Computed values

compound & symmetry & system & functional & remark & result \\
\hline
AgHg2InSe4 & I-42m & -3% biaxial strain in the (001) plane & hybrid DFT (HSE06) & - & computed band gap 0.36 eV \\
In$_2$GeF$_4$ & I4/mmm & - & r2SCAN+rVV10 & - & hole mass (harmonic mean over directions) 1.782 m_e; shear modulus (Hill average) 18.93 GPa; Young's modulus (Hill average) 48.97 GPa; elastic constant C11 68.89 GPa; elastic constant C12 49.50 GPa \\
Al$_3$Ga$_2$InAs$_6$ & P3m1 & +4.5% biaxial strain in (0001), no Poisson relaxation & DFT (r2SCAN) & - & lowest optical phonon at the zone centre (negative if imaginary) 36.98 cm⁻¹ \\
Ga2GeTe & I-42d & - & DFT-PBEsol & without LO-TO splitting & highest zone-center phonon frequency 287 cm-1 \\